First-principles data

[rev-vdW-DF2] CoRhMo2 (Pmmm): near-Fermi-level density of states (DOS, window half-width ≈ 0.2 eV) = 0.648 states/eV per atom, mean magnitude of the group velocity on the Fermi surface = 4.719 10⁵ m/s
[MACE-MPA-0 (machine-learned potential)] Ti2VSiC4 (P3m1), lattice fixed to that of TaTi2SiC4 (remark: without LO-TO splitting): top zone-centre optical mode = 627 cm^-1
[LAK] Hf2Ti2C (P-3m1): E_f = -0.37 eV/atom
[r2SCAN] NiAs-type MgSe (P63/mmc), +3% biaxial strain in the (0001) plane, other dimensions held: avg. NN distance rNN = 2.789 Å, smallest first-neighbour distance of magnesium = 2.789 Å, longest Mg–X distance (X = first-shell neighbor) = 2.789 Å